crystal, symmetry, method, magnetic moment [μ_B/atom]
Hg4Se3S, "P3221, #154", r2SCAN+rVV10, 0.0